single Zn adatom on the Mo(211) surface by r2SCAN+rVV10 (remark: the slab's magnetism may be an artefact) → minimum adatom–Mo distance in the ground-state adsorption geometry 2.58 angstrom, adatom height at the lowest-energy site, relative to the outermost atom of the clean surface 1.25 angstrom, Bader charge q in the most favorable site -0.19 e, abs(m_s) of the adatom from Hirshfeld partitioning, lowest-energy adsorption site 0.02 Bohr magnetons